DFT results

[SevenNet-0 (machine-learned potential)] Ag2 In2 S3 Se1 (#5): formation energy per atom = -0.43 eV/atom
[WC] ordered PbSi1.5Ge2.5 (#8) (remark: doubtful: it includes the strain energy of another functional's geometry): formation energy per atom = 0.18 eV/atom
[PBE+D3(BJ)] Nb1 S2 Se2 W1 (#6): formation energy per atom = -0.89 eV/atom
[DFT (PBE)] Al1 Mn8 Nb1 Zr2 (#156): formation energy per atom = -0.22 eV/atom
[DFT (PBEsol)] ordered Ga0.75Al0.25As (#160): formation energy per atom = -0.35 eV/atom
[MACE-MPA-0 (machine-learned potential)] Al1 B2 N2 P1 (#44): formation energy per atom = -0.53 eV/atom
[PBE+D3(BJ)] Hf1 S5 Se3 Sn3 (#8): formation energy per atom = -0.72 eV/atom
[DFT (PBE)] Ge2 Hf1 Si2 Ti1 (#22): formation energy per atom = -0.44 eV/atom
[DFT (PBE)] ordered GaP0.75As0.25 (#38): formation energy per atom = -0.39 eV/atom
[DFT (PBEsol)] TiSiO4 (Cmmm): formation energy per atom = -2.93 eV/atom
[DFT (PBE)] Hg8 S1 Se1 Te6 (#38) (remark: doubtful: it includes the strain energy of another functional's geometry): formation energy per atom = -0.12 eV/atom
[SevenNet-0+D3(BJ) (machine-learned potential)] Bi4S4ICl3 (Pm): formation energy per atom = -0.78 eV/atom